GeSi3 (R3m, no. 160) by SCAN → computed VBM–CBM gap 0.79 eV
NiSi3P4 (I-42m, no. 121), 4 GPa by GW (G₀W₀@PBEsol) → computed VBM–CBM gap 0.51 eV
VTaNbC3 (P3m1, no. 156) by DFT (LDA) → computed VBM–CBM gap 0.00 eV
Pb2SnO3 (P21/m), -3.6% uniaxial strain along [100], other dimensions held by HSE06@PBE → computed VBM–CBM gap 0.83 eV
Cs3LuBr6 (Fm-3m, no. 225), 1.5 GPa by RPBE → computed VBM–CBM gap 4.65 eV
zinc selenide, biaxially strained by -1% in the (111) plane by PBE0 → computed VBM–CBM gap 2.69 eV [experimental value: ZnSe (F-43m): band gap = 2.7 eV (p-type)]
Zr2SnSiO8 (I-4m2, no. 119), biaxially strained by +2% in the (001) plane by HSE06@PBE → computed VBM–CBM gap 5.10 eV
molybdenum ditelluride, 2D form, -0.75% in-plane uniaxial strain perpendicular to the shortest lattice vector by DFT-PBEsol → computed VBM–CBM gap 0.00 eV
Mo2SSe3 (P3m1, no. 156) by B3LYP → computed VBM–CBM gap 1.64 eV
CdHgSSe (P3m1, no. 156), uniaxially strained by +0.8% along [0001] by DFT-PBEsol → computed VBM–CBM gap 0.00 eV
In2Al2BN5 (R3m, no. 160), 6 GPa by DFT-PBE → computed VBM–CBM gap 0.41 eV
iron(III) tantalate (F222, no. 22) by PBE+U → computed VBM–CBM gap 2.22 eV
Pb2SnTiO6 (Fm-3m) by hybrid DFT (HSE06) → computed VBM–CBM gap 4.12 eV
Bi2InGaO6 (P-6m2), at 1.5 GPa by DFT (r2SCAN) → computed VBM–CBM gap 1.63 eV
WMoSSe3 (P3m1, no. 156) by DFT (r2SCAN) → computed VBM–CBM gap 0.84 eV
L12 PdAu3 (Pm-3m) by LDA (VWN) → computed VBM–CBM gap 0.00 eV
TlPbI3 (Cmcm) by WC → computed VBM–CBM gap 1.91 eV [experimental value: band gap = 2.3 eV]
GeSi2N4 (Pm, no. 6), 15 GPa by B3LYP → computed VBM–CBM gap 6.00 eV
NiO2, sheet, -1.5% biaxial strain in its plane by PW91 → computed VBM–CBM gap 1.40 eV
Cu2CdGeO4 (P-3m1, no. 164), same cell size and shape as Cu2PbGeO4 by DFT (r2SCAN) → computed VBM–CBM gap 0.00 eV
GaAlPSb (R3m, no. 160), biaxially strained by +1% in the (0001) plane by DFT-PBEsol → computed VBM–CBM gap 0.21 eV
Ag2AlGaS4 (I-4, no. 82) by PBE0@PBE → computed VBM–CBM gap 3.27 eV
Ge2Sn (P3m1, no. 156), biaxially strained by -1.5% in the (0001) plane by DFT (LDA) → computed VBM–CBM gap 0.00 eV
aluminum antimonide, biaxially strained by +3% in the (110) plane by GW (G₀W₀@PBE) → computed VBM–CBM gap 1.31 eV [experimental value: unstrained AlSb (zincblende, F-43m): band gap = 1.62 eV]